Calculations on zincblende SiGe in F4̄3m, #216 with PET-OMat-S (machine-learned potential) yield a ΔE (vs. Cm phase) of 9.37 meV per atom.